DFT results

At the r²SCAN+rVV10 level, one H2O molecule in amorphous organosilicate dielectric (SiCOH) averaging 0.33 methyl groups per silicon atom (simulated as Si₃₀C₁₀O₅₅H₃₀) (at one cell's bottleneck, in a ring of 13 Si and 13 O atoms, centred 1.35 Å from the nearest atom of the undisturbed glass, closest contact H to O 1.80 Å) (remark: the glass is a bond-switching model; one of the path's saddles is unconfirmed, so the barrier may be too low; a lower path may be missing) shows a site-to-site jump distance across the barrier of 2.5 Å, a net displacement of the most displaced host atom in the barrier-crossing event of 2.0 Å, a barrier height of that single hop above the higher of its two minima, at coarser numerical settings of 0.05 eV and an energy barrier for that single jump from its lower-energy side at coarser settings of 0.24 eV.